{"compound": "rhombohedral Ru2CoCu4Al", "space_group": "R3m", "system": "Mn substituting for Ru (Mn_Ru) (next to 3 Al, 1 Co, 7 Cu and 3 Ru), 1 in 8", "method": "r²SCAN+rVV10", "substitution energy [eV]": -0.4}
{"compound": "cubic MgO2 (magnesium peroxide)", "space_group": "Pa-3", "system": "Sb substituting for Mg (Sb_Mg), 1 in 16", "method": "AM05", "remark": "doubtful: it includes the strain energy of another functional's geometry", "substitution energy [eV]": 6.3}
{"compound": "In3Al4As5Sb2", "space_group": "Cm", "system": "Cd substituting for In (site 2 of 3), 1 in 9", "method": "SCAN", "remark": "doubtful: it includes the strain energy of another functional's geometry", "substitution energy [eV]": 0.9}
{"compound": "monoclinic In4Ga4Se7Te", "space_group": "Pm", "system": "Hg substituting for In (Hg_In) (site 1 of 4), 1 in 8", "method": "PET-OMat-S+D3(BJ) (machine-learned potential)", "substitution energy [eV]": 0.9}
{"compound": "trigonal IrSn", "space_group": "P-3m1", "system": "Sb substituting for Ir (Sb_Ir), 1 in 18", "method": "MS-PBEl", "remark": "doubtful: it includes the strain energy of another functional's geometry", "substitution energy [eV]": 1.3}
{"compound": "tetragonal SrRuRhP2", "space_group": "I-4m2", "system": "Zr substituting for Sr (Zr_Sr), 1 in 5", "method": "DFT-r2SCAN", "substitution energy [eV]": 2.5}
{"compound": "monoclinic SrBi2O4", "space_group": "C2/m", "system": "Pd substituting for Bi (Pd_Bi) (site 2 of 2), 1 in 8", "method": "DFT-HSE06", "remark": "doubtful: it includes the strain energy of another functional's geometry", "substitution energy [eV]": 2.8}
{"compound": "PbSe2", "space_group": "I4/mcm", "system": "Lu substituting for Pb, 1 in 8", "method": "AM05", "remark": "doubtful", "substitution energy [eV]": -2.8}
{"compound": "tetragonal La2PtN2", "space_group": "I4/mmm", "system": "P substituting for N (P_N), 1 in 10", "method": "DFT-r2SCAN", "substitution energy [eV]": 0.9}
{"compound": "tetragonal ScRhAu2", "space_group": "I-4m2", "system": "Pd substituting for Au (Pd_Au) (site 2 of 2), 1 in 16", "method": "PET-MAD-S 1.6 (machine-learned potential)", "substitution energy [eV]": -0.2}
{"compound": "hexagonal Nb3S4", "space_group": "P6_3/m", "system": "Sb substituting for Nb (Sb_Nb), 1 in 12", "method": "r²SCAN+SOC", "remark": "doubtful: it includes the strain energy of another functional's geometry", "substitution energy [eV]": 4.3}
{"compound": "rhombohedral Y2IrNi3", "space_group": "R-3m", "system": "Au substituting for Ir (Au_Ir), 1 in 4", "method": "optB88-vdW", "remark": "doubtful: it includes the strain energy of another functional's geometry", "substitution energy [eV]": 0.4}
{"compound": "LaSnO", "space_group": "P4/nmm", "system": "C substituting for O, 1 in 8", "method": "SevenNet-0 (machine-learned potential)", "substitution energy [eV]": 7.2}
{"compound": "In2Ga5P4As3", "space_group": "Cm", "system": "Zn substituting for Ga (site 2 of 5), 1 in 10", "method": "DFT-r2SCAN", "substitution energy [eV]": 0.8}
{"compound": "NaCl-type potassium hydride", "system": "Cs substituting for K (Cs_K), 1 in 16", "method": "DFT-r2SCAN", "substitution energy [eV]": 0.3}
{"compound": "monoclinic WAlO4", "space_group": "C2/m", "system": "Be substituting for Al (Be_Al), 1 in 6", "method": "MS1", "remark": "doubtful: it includes the strain energy of another functional's geometry", "substitution energy [eV]": 3.0}
{"compound": "tetragonal Hf2TiO6", "space_group": "P4_2/mnm", "system": "Zr substituting for Ti (Zr_Ti), 1 in 4", "method": "DFT-PBEsol", "substitution energy [eV]": -1.0}
{"compound": "monoclinic Y2Sc3In3N8", "space_group": "C2/m", "system": "P substituting for N (P_N) (site 3 of 5), 1 in 16", "method": "DFT-r2SCAN", "substitution energy [eV]": 2.6}
{"compound": "L12 Pt3Ag", "system": "Sn substituting for Ag (Sn_Ag), 1 in 8", "method": "BLYP", "remark": "doubtful: it includes the strain energy of another functional's geometry", "substitution energy [eV]": -0.7}
{"compound": "melilite-type Eu2MgSi2O7", "system": "La substituting for Eu (La_Eu), 1 in 8", "method": "DFT-r2SCAN", "substitution energy [eV]": 1.2}
{"compound": "cubic Nb3Al2C", "space_group": "P4_132", "system": "Se substituting for C (Se_C), 1 in 4", "method": "PET-MAD-S 1.6 (machine-learned potential)", "substitution energy [eV]": 1.4}
{"compound": "Ta", "space_group": "Im-3m", "system": "Y substituting for Ta, 1 in 32", "method": "DFT-HSE06", "substitution energy [eV]": 2.2}
{"compound": "rhombohedral graphite (carbon)", "space_group": "R-3m", "system": "substitutional Cl (Cl_C), 1 in 50", "method": "DFT-HSE06", "remark": "doubtful: it includes the strain energy of another functional's geometry", "substitution energy [eV]": 9.0}
{"compound": "2H-niobium diselenide", "system": "I substituting for Se (I_Se), 1 in 16", "method": "DFT (LDA)", "remark": "doubtful: it includes the strain energy of another functional's geometry", "substitution energy [eV]": -0.4}
{"compound": "trigonal Nb10Si7", "space_group": "P-31m", "system": "As substituting for Si (As_Si) (6-fold site), 1 in 14", "method": "DFT-HSE06", "substitution energy [eV]": 0.0}
{"compound": "monoclinic In5Al3P7Sb", "space_group": "Pm", "system": "N substituting for P (N_P) (site 7 of 7), 1 in 14", "method": "DFT-PBEsol", "substitution energy [eV]": 1.0}
{"compound": "trigonal Cd4Zn2S3Te3", "space_group": "P3m1", "system": "Hg substituting for Cd (Hg_Cd) (site 2 of 4), 1 in 12", "method": "DFT-PBEsol", "substitution energy [eV]": 0.8}
{"compound": "orthorhombic Cd3ZnO4", "space_group": "Pmn2_1", "system": "Sb substituting for Zn (Sb_Zn), 1 in 4", "method": "DFT-PBEsol", "remark": "doubtful", "substitution energy [eV]": 1.0}
{"compound": "MnCo2Sn", "space_group": "Fm-3m", "system": "Na substituting for Sn, 1 in 8", "method": "SevenNet-0 (machine-learned potential)", "substitution energy [eV]": 2.4}
{"compound": "Cd4SSe2Te", "space_group": "Pma2", "system": "Bi substituting for Cd (next to 1 S, 1 Se and 2 Te), 1 in 16", "method": "PET-OMAD-S (machine-learned potential)", "substitution energy [eV]": 1.2}
{"compound": "CsCl-type RhIn", "space_group": "Pm-3m", "system": "Si substituting for Rh (Si_Rh), 1 in 16", "method": "DFT-PBEsol", "substitution energy [eV]": 2.4}
{"compound": "Mo2VReS8", "space_group": "Cm", "system": "Sb substituting for S (site 6 of 8), 1 in 16", "method": "rVV10", "substitution energy [eV]": 0.7}